DFT results

[GGA-PBEsol] LaY2NO2 [No. 164] (remark: doubtful: the average over energy may be far from the value at the Fermi level itself, and can even change the other way): electronic density of states near the Fermi level (within about 0.2 eV) = 0.258 states/eV per atom
[HSE] BaMg2Zn2 [No. 65] (remark: doubtful): electronic density of states near the Fermi level (within about 0.2 eV) = 0.463 states/eV per atom
[GGA-PBEsol] AuNiO2 [No. 194], in the unit cell of AuRhO2: electronic density of states near the Fermi level (within about 0.2 eV) = 0.523 states/eV per atom, spin polarization near EF = 67.03 %, maximum site-projected spin moment = 0.784 μB
[r²SCAN] V2TaNbN4 [No. 156]: electronic density of states near the Fermi level (within about 0.2 eV) = 0.566 states/eV per atom
[r²SCAN] LiSnP [No. 186]: electronic density of states near the Fermi level (within about 0.2 eV) = 0.269 states/eV per atom
[r²SCAN] Hf2N [R-3m]: electronic density of states near the Fermi level (within about 0.2 eV) = 0.700 states/eV per atom, average vF = 3.957 10⁵ m/s, directionally averaged bare plasma frequency = 4.811 eV, free-carrier plasma energy in the c direction = 5.272 eV, orientationally averaged ρλ figure of merit = 10.22 10⁻¹⁶ Ω m², ρ0λ within the basal plane = 11.99 10⁻¹⁶ Ω m²
[HISS] HfPt2Ga [No. 194], (11-20) biaxial strain, ε = +0.75%: electronic density of states near the Fermi level (within about 0.2 eV) = 0.263 states/eV per atom, energy difference ΔE with respect to the unstrained lattice = 1.986 meV/atom, average in-plane normal stress (+ tensile, − compressive) = 2.534 GPa
[HSE] VTiCN [No. 109]: electronic density of states near the Fermi level (within about 0.2 eV) = 0.341 states/eV per atom
[GGA-PBEsol] V7Cu [Im-3m]: electronic density of states near the Fermi level (within about 0.2 eV) = 1.256 states/eV per atom, GH = 55.74 GPa, VRH-averaged elastic modulus E = 152.8 GPa, elastic tensor component C11 = 288.2 GPa, elastic tensor component C12 = 150.1 GPa, elastic tensor component C44 = 48.27 GPa
[LAK] Sc2AsS [No. 166]: electronic density of states near the Fermi level (within about 0.2 eV) = 0.386 states/eV per atom, average vF = 6.132 10⁵ m/s
[revTPSS] Au3Sn [No. 194] (remark: doubtful: it relaxed to a cell whose proportions differ from the given one's by over 8%): electronic density of states near the Fermi level (within about 0.2 eV) = 0.343 states/eV per atom
[HSE12s] MgPdCuGa [No. 216]: electronic density of states near the Fermi level (within about 0.2 eV) = 0.247 states/eV per atom, average vF = 13.25 10⁵ m/s, GH = 38.71 GPa, VRH-averaged elastic modulus E = 103.6 GPa, elastic tensor component C11 = 129.9 GPa, elastic tensor component C12 = 95.79 GPa
[TM] L12 titanium trialuminide [No. 221], sheared by +4.5% between the [110] and [001] axes: electronic density of states near the Fermi level (within about 0.2 eV) = 0.580 states/eV per atom, average vF = 5.089 10⁵ m/s, energy difference ΔE with respect to the unstrained lattice = 9.164 meV/atom, shear stress τ = 4.234 GPa
[r2SCAN+SOC] SrPt2ZnCd [No. 119], in the unit cell of SrPt2ZnIn: electronic density of states near the Fermi level (within about 0.2 eV) = 0.383 states/eV per atom
[r2SCAN+rVV10] AlNbMo4 [No. 164]: electronic density of states near the Fermi level (within about 0.2 eV) = 0.763 states/eV per atom
[GGA-PBEsol] ScIn2Al [No. 119]: electronic density of states near the Fermi level (within about 0.2 eV) = 0.571 states/eV per atom, average vF = 6.346 10⁵ m/s, GH = 46.81 GPa, VRH-averaged elastic modulus E = 115.9 GPa, elastic tensor component C11 = 127.0 GPa, elastic tensor component C12 = 58.66 GPa
[r2SCAN+SOC] CaAu2Si [R-3m], on the lattice of CaCu2Si: electronic density of states near the Fermi level (within about 0.2 eV) = 0.362 states/eV per atom, average vF = 8.289 10⁵ m/s
[DFT-LDA] cubic Mn2RuSn [No. 216] (remark: doubtful): electronic density of states near the Fermi level (within about 0.2 eV) = 0.467 states/eV per atom, average vF = 2.178 10⁵ m/s, spin polarization near EF = 87.64 %, maximum site-projected spin moment = 2.770 μB
[r2SCAN+rVV10] Hf2IrCo3 [No. 166]: electronic density of states near the Fermi level (within about 0.2 eV) = 0.681 states/eV per atom, spin polarization near EF = -40.49 %, maximum site-projected spin moment = 1.615 μB
[DFT-LDA] CaCu2SiP [No. 107]: electronic density of states near the Fermi level (within about 0.2 eV) = 0.208 states/eV per atom
[MN15-L] Pb3Ge5 [No. 38], (010) biaxial strain, ε = +2.25%: electronic density of states near the Fermi level (within about 0.2 eV) = 0.231 states/eV per atom
[r²SCAN] CaFe2Si2 [No. 139], under uniaxial strain of -2% in the [100] direction: electronic density of states near the Fermi level (within about 0.2 eV) = 0.424 states/eV per atom, spin polarization near EF = 46.62 %, maximum site-projected spin moment = 2.249 μB, energy difference ΔE with respect to the unstrained lattice = 1.324 meV/atom, uniaxial stress σ (positive in tension) = -1.490 GPa
[GGA-PBEsol] MgRhNiIn [F-43m]: electronic density of states near the Fermi level (within about 0.2 eV) = 0.555 states/eV per atom, average vF = 4.524 10⁵ m/s
[GGA-PBEsol] VSe (vanadium monoselenide) [No. 194], under uniaxial strain of +2% in the [0001] direction (remark: not the ground state): electronic density of states near the Fermi level (within about 0.2 eV) = 1.062 states/eV per atom, average vF = 2.262 10⁵ m/s, spin polarization near EF = 46.14 %, maximum site-projected spin moment = 1.806 μB, energy difference ΔE with respect to the unstrained lattice = 1.527 meV/atom, uniaxial stress σ (positive in tension) = 1.394 GPa
[LDA+SOC] Hf4RhAu [No. 123]: electronic density of states near the Fermi level (within about 0.2 eV) = 0.560 states/eV per atom
[HSE] PbSi3 [No. 156]: electronic density of states near the Fermi level (within about 0.2 eV) = 0.067 states/eV per atom
[r²SCAN] B2 PdAl, sheared by +3.38% between the [110] and [001] axes: electronic density of states near the Fermi level (within about 0.2 eV) = 0.298 states/eV per atom, average vF = 10.96 10⁵ m/s, energy difference ΔE with respect to the unstrained lattice = 4.841 meV/atom, shear stress τ = 3.292 GPa
[r²SCAN] V4GaGe [No. 123]: electronic density of states near the Fermi level (within about 0.2 eV) = 0.713 states/eV per atom
[MS0] Ta3Pt [No. 223]: electronic density of states near the Fermi level (within about 0.2 eV) = 1.197 states/eV per atom
[DFT-LDA] In2As [No. 194] (remark: doubtful): electronic density of states near the Fermi level (within about 0.2 eV) = 0.361 states/eV per atom
[LDA (VWN)] W4Cu [No. 139]: electronic density of states near the Fermi level (within about 0.2 eV) = 0.873 states/eV per atom
[r²SCAN] Zr4Si2CN [No. 164]: electronic density of states near the Fermi level (within about 0.2 eV) = 0.363 states/eV per atom